Computed values

Compound & Symmetry & Case & Theory & Λ$_{median}$ of heat-carrying phonons [nm] & Median v$_g$ of heat-carrying phonons [km s⁻¹] & Median lifetime of the phonons responsible for heat conduction [ps] \\
\hline
titanium triselenide (TiSe$_3$) & P2$_1$/m & at T = 300 K & r2SCAN+rVV10 & 17 & 2.2 & 7.0 \\
Ta$_3$Al$_2$C & P4$_1$32 & at T = 300 K & r2SCAN & 97 & 3.1 & 33 \\
AlAsO3 & R-3 & at 600 K & r2SCAN+rVV10 & 60 & 4.6 & 10 \\
ZrPtGe & F$\bar{4}$3m & at T = 300 K & r2SCAN & 63 & 2.4 & 22 \\
MgZr$_4$O$_9$ & C2/m & at T = 600 K & r2SCAN & 9.3 & 3.6 & 2.5 \\
SrV$_2$O(PO$_4$)$_2$ & Pnma & at T = 300 K & r2SCAN+U & 2.9 & 2.2 & 1.4 \\
Rb2Zr3OF12 & R-3m & at 300 K & r2SCAN & 12 & 2.2 & 4.2 \\
Zr$_2$FeNiSb$_2$ & I$\bar{4}$2d & at T = 300 K & r2SCAN & 44 & 2.9 & 14 \\
leningradite PbCu$_3$V$_2$O$_8$Cl$_2$ & - & at T = 300 K & r2SCAN & 4.5 & 1.7 & 2.9 \\
Tl$_2$PbZrS$_4$ & C2/c & at T = 300 K & r2SCAN+rVV10 & 24 & 1.5 & 14 \\
Ca2MgP2 & Cmc21 & at 600 K & r2SCAN & 14 & 3.4 & 3.5 \\
Bi$_{12}$VO$_{20}$ & I23 & at T = 300 K & r2SCAN+U & 18 & 1.6 & 9.3 \\
zincblende cadmium telluride & - & at T = 300 K & r2SCAN+rVV10 & 160 & 1.7 & 90 \\
SrAgBiSe$_3$ & P2$_1$/m & at T = 300 K & r2SCAN+rVV10 & 22 & 1.6 & 12 \\
ordered Mg$_{0.5}$Cd$_{0.5}$Se & Cm & at T = 300 K & r2SCAN+rVV10 & 94 & 1.9 & 47 \\
Ba$_2$NiN$_2$ & I4/mmm & at T = 300 K & r2SCAN & 23 & 1.9 & 10 \\
ordered Cd$_{0.2}$Zn$_{0.8}$Se & I$\bar{4}$m2 & at T = 300 K & r2SCAN & 78 & 2.0 & 41 \\
Hf3Pd4Bi2Sb2 & I-42m & at 300 K & r2SCAN & 100 & 1.9 & 49 \\
BaPb$_2$BrF$_5$ & P4/nmm & at T = 300 K & r2SCAN & 7.4 & 1.5 & 4.6 \\
B20 RuGe & P213 & at 600 K & r2SCAN & 15 & 2.7 & 5.0 \\
YAgHfS$_4$ & Imma & at T = 300 K & r2SCAN & 36 & 2.0 & 18 \\
Cu$_2$MnAlTe$_4$ & I$\bar{4}$2m & at T = 300 K & r2SCAN+rVV10 & 140 & 1.8 & 76 \\
CaFe$_3$O$_5$ & Cmcm & at T = 600 K & r2SCAN+U & 8.0 & 3.4 & 2.1 \\
BaSrZnS3 & Pnma & at 600 K & r2SCAN+rVV10 & 13 & 2.4 & 5.5 \\
YMg$_2$Cr$_3$S$_8$ & R$\bar{3}$m & at T = 600 K & r2SCAN & 48 & 2.8 & 15 \\
Mn$_4$SiO$_7$ & P6$_3$ & at T = 600 K & r2SCAN+U & 9.4 & 3.2 & 2.3 \\
CrGeS$_3$ & P2$_1$/m & at T = 600 K & r2SCAN+rVV10 & 17 & 2.9 & 4.6 \\
GeNb$_2$O$_6$ & Cc & at T = 600 K & r2SCAN & 15 & 3.1 & 4.9 \\
SrPd(PO4)2 & C2/c & at 600 K & r2SCAN & 9.2 & 2.9 & 3.0 \\
Ca$_2$NbWO$_6$ & P2$_1$/c & at T = 300 K & r2SCAN+U & 34 & 3.3 & 8.7 \\
rhombohedral gadolinium chromium borate & - & at T = 300 K & r2SCAN+U & 17 & 3.0 & 6.4 \\
AsTeCl & P3m1 & at 300 K & r2SCAN+rVV10 & 16 & 2.0 & 7.9 \\